Calculated properties

crystal; space group; case; method; result
Cd3MgSe4; R-3m, no. 166; -; r²SCAN; "unit cell dimension a 3.985 Å; unit-cell edge length c 39.08 Å"
ScTaO4; Pc; -; GGA-PBEsol; "unit cell dimension a 5.003 Å; cell length b 5.069 Å; unit-cell edge length c 5.133 Å"
CdCl2; C2/m, no. 12; Zn_Cd center, 1 out of 12; rev-vdW-DF2; "unit cell dimension a 6.635 Å; cell length b 3.831 Å; unit-cell edge length c 6.211 Å; ⟨d⟩ from the doped site to its 6 NNs 2.503 Å; ΔV/V (per-atom volumes) -1.237 %"
Ta6GeSi; Pm-3; Al substituting for Si, 1 in 4; r²SCAN; "unit cell dimension a 5.138 Å; ⟨d⟩ from the doped site to its 12 NNs 2.907 Å; ΔV/V (per-atom volumes) 0.612 %"